First-principles data

compound & space group & system & theory & remark & result & experiment \\
\hline
intermetallic Hf2TiNi & P4/mmm & - & r2SCAN+rVV10 & - & theoretical electronic band gap 0.00 eV & - \\
hcp Co & - & (0001) slab, t_film = 9.9 Å & HSE06 & doubtful: it includes the strain energy of another functional's geometry & surface energy σ 1.25 J/m2 & Co (β (HCP), P63/mmc): mean surface energy 2.1 J/m² \\
iridium tungsten oxide IrWO5 & Amm2 & Cl_{O} (next to 2 Ir and 1 W), 1 in every 20 substituted & r2SCAN & - & DOS near EF (about ±0.4 eV) 0.301 states/eV per atom & - \\
barium iridium phosphide BaIrP & Cmce & - & r2SCAN & - & atomic volume 24.8 Å3/atom & - \\